DFT results

At the PBEsol level, Bi1 P1 S4 Te2 in P1 (under 8 GPa pressure) shows a theoretical bandgap of 0.00 eV.

At the LC-ωPBE level, Pd3 S8 V2 in P-3m1 shows a theoretical bandgap of 6.40 eV.

According to M06-2X, Al2 Ba1 Bi2 O7 in R32 has a theoretical bandgap of 7.40 eV.

In experiments on Se0.5Te0.5 (alloy, P3121), the optical gap is 0.75 eV (approximate, nominal composition, optical absorption). According to r2SCAN, TeSe in F-43m has a theoretical bandgap of 0.00 eV.

At the HSE06 level, HfZrW2Si4 in Pmmm shows a theoretical bandgap of 0.00 eV.

At the r2SCAN level, Ru5CoNi2 in I4/mmm (at 4 GPa) shows a theoretical bandgap of 0.00 eV.

According to r2SCAN, Ba2 Cd1 P2 in Cmc21 (same cell size and shape as Ba2MgP2) has a theoretical bandgap of 1.06 eV.

According to HISS, Sc6 Se4 Te1 in C2/m (same cell size and shape as Sc6TeS4) has a theoretical bandgap of 0.00 eV.

According to HSEsol, GeSc2S4 in Cmme (remark: doubtful: the cell's symmetry or starting geometry may have kept it from a lower structure) has a theoretical bandgap of 0.84 eV.

At the HSE06+D3 level, Cl1 H1 in Pnma (under 3 GPa pressure) shows a theoretical bandgap of 7.40 eV.

At the HSE06 level, Bi1 H1 In1 Rb1 in P3m1 (same cell size and shape as CsInBiH) shows a theoretical bandgap of 0.34 eV.

According to PBEsol, Au2 S3 Si1 Te1 Zn1 in Cm has a theoretical bandgap of 0.33 eV.

In the lab, S (Fddd) at ambient pressure shows a band gap of 2.6 eV (300 K). According to PBEsol0, S in C2/c (under 2 GPa pressure) has a theoretical bandgap of 3.69 eV.

At the HSE06 level, O5 Pr2 S2 Zr2 in I4/mmm (biaxial ε_∥ = -3%, (001) plane) shows a theoretical bandgap of 2.60 eV.

At the PBEsol level, Ge3 Pt7 Si1 in P-6m2 shows a theoretical bandgap of 0.00 eV.

At the RS-DDH level, C4 Ca1 O4 in I41/amd shows a theoretical bandgap of 7.02 eV.